Calculated properties

We ran DFT-r2SCAN on Sn5V3Ge (space group C2, #5) and found that its mean interatomic distance between germanium and its 10 nearest neighbouring atoms is 2.909 angstrom and its mean interatomic distance between tin and its 10 nearest neighbouring atoms is 2.950 angstrom.
We ran DFT-PBEsol on ordered Li2BaCd2Si1.5Ge0.5 (space group Cm, #8) and found that its mean interatomic distance between germanium and its 10 nearest neighbouring atoms is 3.000 angstrom and its mean interatomic distance between silicon and its 10 nearest neighbouring atoms is 2.982 angstrom.